Calculated properties

Q: What does ωB97M-V//ωB97X-D3(BJ) give for the ionizing collision of an electron with a free SnFCl molecule producing SnF + Cl⁺ + 2e (remark: not checked against measurements)?
A: The thermochemical threshold energy at 0 K is 17.02 eV.

Q: What does r2SCAN+rVV10 give for a surface Ir atom (bonded to 9 Ir, and to In of the adsorbate; level with the adsorbate-free surface's top heavy atom; one of 3 alike) beside reacted InCl3 (split into Cl2In (on Ir) and Cl (on Ir)) on bare Ir(111) (coverage 0.98 per nm²) (remark: other products may be lower)?
A: The shortest bond length Ir-Ir is 2.64 Å, the longest bond length Ir-Ir is 2.78 Å and the bond length Ir-In (to the adsorbate) is 2.68 Å.

Q: What does RPBE ΔSCF on r2SCAN+rVV10 geometries give for a surface Ti atom (bonded to 5 N, and to C of the adsorbate; level with the adsorbate-free surface's top heavy atom) beside intact adsorbed 1,3-dimethylimidazol-2-ylidene on clean TiN(100) (adsorption density 0.86 nm⁻²) (remark: its lab check passed, but had no case like this; the hole is probably overscreened in this small cell)?
A: The core-level Ti 2p3/2 binding-energy shift (relative to the substrate's own line) is 0.13 eV.

Q: What does PBEsol on r2SCAN geometries give for slip by 1/2[1-11] on (110) in CoAl (Pm-3m) (under 3% tensile strain along the plane's normal, counting the work against that constant stress) (remark: not checked against measurements)?
A: The unstable stacking fault energy (relaxed only along the normal) is 1167 mJ/m² and the fault energy after the whole slip (relaxed only along the normal) is 1092 mJ/m².

Q: What does scalar-relativistic PBE0 give for the isolated neutral Cl–Ir diatomic system (energies in the center-of-mass system, collision at zero impact parameter, lowest state found) (remark: not checked against measurements; lacks spin-orbit coupling, which matters here)?
A: The distance of closest approach (at 1 eV) is 1.668 Å, the distance of closest approach (at 3 eV) is 1.608 Å, the distance of closest approach (at 10 eV) is 1.475 Å, the distance of closest approach (at 30 eV) is 1.293 Å and the distance of closest approach (at 100 eV) is 1.054 Å.

Task: estimate the HSE06 on r2SCAN geometries result for an O atom (bonded to 2 In and 1 Ga; 2.77 Å from the defect) at interstitial H (charge -1; as H on metal; nearest metals Zn at 1.7 Å, Zn at 1.7 Å, In at 2.5 Å, Ga at 3.0 Å and Zn at 3.2 Å) in amorphous indium gallium zinc oxide with an atomic ratio of In:Ga:Zn = 2:1:1 (remark: such values missed their lab check; a learned potential made the glass; usually not the lowest form at this charge).
Answer: quadrupole coupling C_Q of ¹⁷O 5.38 MHz

Q: What does HSE06 at r2SCAN's lattice give for N on O's site next to a vacancy of O in β-Ga2O3 (C2/m) (charge -1, at a 4-fold site of O and a 3-fold site of O, C1 symmetry)?
A: The bond length N-Ga (the shortest at the defect) is 1.857 Å.

Task: estimate the scalar-relativistic MP2 result for the isolated neutral F–Os diatomic system (energies in the center-of-mass system, collision at zero impact parameter, lowest state found) (remark: not checked against measurements).
Answer: distance of closest approach (at 300 eV) 0.698 Å

Task: estimate the HSE06 result for an O vacancy with added NH near the interface of amorphous HfO2 on amorphous InGa3Zn2O8 (in the amorphous InGa3Zn2O8, 0.7 Å away from interface 1) (remark: one site in one model).
Answer: net spin moment (charge state 0) 0.00 μB

Q: What does r2SCAN give for an O atom (bonded to 2 In and 2 Zn; 3.09 Å from the defect) at an O vacancy (charge +2; the missing O was bonded to 3 In and 2 Zn; nearest metals In at 2.5 Å, In at 2.5 Å, Zn at 2.5 Å, In at 2.6 Å and Zn at 2.7 Å) in non-crystalline In-Zn oxide of metal composition In:Zn = 1:5 (remark: such values missed their lab check; a learned potential made the glass)?
A: The quadrupole coupling C_Q of ¹⁷O is 2.47 MHz and the field-gradient asymmetry η is 0.80.

Task: estimate the transition-state theory on optB88-vdW//r2SCAN+rVV10 (no better than guessing on published processes) result for the initial uptake of bis(ethylcyclopentadienyl)ruthenium after the inhibitor 3-hexyne (100 Pa; a layer with a one-molecule gap in each cell wherever it stays) on bare Mo(110) against SiOCH (modelled by methylated amorphous SiO2 with 2.8 Si-CH3 and 1.4 OH per nm²) (under 10 Pa of precursor) (remark: r2SCAN+rVV10 missed its lab check on sticking probabilities; first steps on ideal surfaces, not a film's selectivity; one patch of a glass that a learned potential made; the limits are for a further step that takes 1 s or no time; the slab may have a lower form; this approach missed its lab check on selectivity; uptake on Mo(110) is rough; uptake on SiOCH may be too high).
Answer: lower limit of log10 of the uptake rate on Mo(110) over that on SiOCH (150 °C) 12.3 and upper limit of log10 of the uptake rate on Mo(110) over that on SiOCH (150 °C) 16.0

Task: estimate the LDA result for rutile TiO2 with 1 Al for Ti and 1 F for O in 8 formula units (lowest arrangement found, (101) film clamped to the lattice of SnO2, space group P1, the ideal rutile cell's axes) (remark: not checked against measurements; for one orientation of the dopants).
Answer: lattice constant a 4.706 Å, lattice constant b 4.725 Å, lattice constant c 2.888 Å, volume per formula unit 32.01 Å³ and largest deviation of a cell angle from 90° 4.2 degrees

Q: What does one-shot HSE06 on r2SCAN+rVV10 orbitals and geometries give for a free-standing SnO2(110) thin film (rutile, P42/mnm, 4 cation layers) (2×1 in-plane cell, uptake of 1 NH3 per face per 43 Å²) (remark: this method missed its lab check; sensitive to the arrangement of H; the k-mesh can miss a band edge)?
A: The ionisation energy (from the bulk band edge, mean of both faces) is 7.21 eV.

Q: What does LDA give for wurtzite GaN co-doped with Mg (4.17% of cation sites) and Hf (4.17% of cation sites) (zero stress, single Ga44Mg2Hf2N48 SQS, lowest-energy unconstrained switching path found, 48 f.u. reversed) (remark: not checked against measurements)?
A: The switching barrier is 114.6 meV per formula unit.

Task: estimate the HSE06-D3(BJ)//r2SCAN+rVV10 result for the reaction Al(HCOO)* + 2 F* → Al vacancy + AlF2(HCOO)(g) at a top Al atom (originally bonded to 4 F and 2 O) on AlOF in the amorphous phase (rebuilt surface, 1.39 nm² simulation cell) (remark: not checked against measurements; one site of one small amorphous model).
Answer: desorption energy of the etch product 5.69 eV

Q: What does RPBE give for Br2 on an initially clean (110) surface of RuAl (coverage 1.00 per nm², reacted: split into 2 × Br (on Ru), 1 Br-Br bond opened) (remark: the same calculation in r2SCAN+rVV10 missed its lab check)?
A: The reactive adsorption energy from the gas (negative if exothermic) is -3.57 eV.

Q: What does RPBE//rev-vdW-DF2 give for CH3I* → CH3* + I* on Hf/N-terminated HfN(100) (remark: no saddle, as the path falls straight to the products; a reactant or product has no intact minimum)?
A: The energy of the proposed path's top relative to the gas-phase reactant is -0.17 eV.

Q: What does transition-state theory on optB88-vdW//r2SCAN+rVV10 give for the reaction AlMe2(OiPr) → AlMe(OiPr)* + Me* (AlMe2(OiPr) = isopropoxodimethylaluminium) at a full inhibitor layer of acetylacetone (enol) (bound by Hacac → C5H7O2* + ½ H2; 2.5 per nm²), less one molecule per cell, on clean Ru(0001) surface (supercell area 1.57 nm², p_gas = 10 Pa) (remark: not checked against measurements; other bonds change too; with estimated vibrations)?
A: The log10 of the reverse rate constant in s⁻¹ (250 °C) is 0.8.

Task: estimate the scalar-relativistic ωB97M-V result for the isolated neutral Be–Br diatomic system (most stable electronic state found, E = 0 for the dissociated atoms) (remark: not checked against measurements).
Answer: interaction energy (0.8 Å apart) 77.36 eV, interaction energy (0.9 Å apart) 51.13 eV, interaction energy (1 Å apart) 33.26 eV, interaction energy (1.1 Å apart) 20.77 eV, interaction energy (1.2 Å apart) 12.13 eV and interaction energy (1.3 Å apart) 6.282 eV

Q: What does harmonic transition-state theory on r2SCAN+rVV10//rev-vdW-DF2 give for the reaction Al(hfac)(CH3)2* → Al(CH3)2* + hfac* on Rh(111) (hfac: hexafluoroacetylacetonate) (remark: the same calculation in rev-vdW-DF2 missed its lab check on barriers; a bond is so stretched that an adsorbate may be little more than its pieces; DFT didn't follow the whole path; the slab's lower magnetic state isn't used)?
A: The log10 of the forward rate constant in s⁻¹ (200 °C) is 1.3, the log10 of the forward rate constant in s⁻¹ (300 °C) is 3.5 and the log10 of the forward rate constant in s⁻¹ (400 °C) is 5.1.

Q: What does r2SCAN give for H_i–Cl_O in monoclinic zirconium(IV) oxide (P2_1/c) (charge +2, at a 3-fold site of O, C1 symmetry, local vibrational mode: the highest of 2, mainly a stretch of O-H)?
A: The harmonic wavenumber is 3565 cm-1, the harmonic wavenumber (D in place of the defect's H) is 2592 cm-1 and the harmonic wavenumber (¹⁸O in place of ¹⁶O at an O 0.97 Å from the defect's H) is 3554 cm-1.

Q: What does ωB97M-V/SMD//B3LYP-D4 give for Si(OH)3–OSiH3 + H2O (aqueous Si–O cleavage, SiO2 cluster model) (pure water, 4 explicit water molecules added, via the associative pathway) (remark: this method missed its lab check)?
A: The gas-phase electronic part of the Gibbs energy barrier at 25 °C is 22.1 kJ/mol, the continuum solvation part of the Gibbs energy barrier at 25 °C is -3.7 kJ/mol, the zero-point part of the Gibbs energy barrier at 25 °C is 9.0 kJ/mol, the thermal enthalpy part of the Gibbs energy barrier at 25 °C is -7.3 kJ/mol and the entropic (-TΔS) part of the Gibbs energy barrier at 25 °C is 65.2 kJ/mol.

Q: What does transition-state theory on r2SCAN+rVV10 give for benzotriazole adsorbed on non-crystalline SiO2 with 4.1 surface OH groups per square nanometer (supercell area 1.45 nm², p_gas = 10 Pa) (remark: not checked against measurements; one patch of a glass that a learned potential made; the slab has a lower form)?
A: The log10 of the equilibrium fractional coverage by the intact molecule, ignoring reactions (250 °C) is -1.5.

Q: What does ωB97M-V/SMD//B3LYP-D4 with no outer waters give for the [Zn(OH)4]²⁻ dianion in the aqueous phase (singlet with a tetrahedral ligand arrangement)?
A: The HOMO energy is -9.240 eV, the LUMO energy (may be a diffuse state) is 1.025 eV, the continuum solvation energy is -962.3 kJ/mol and the dipole moment (about the center of mass) is 3.56 D.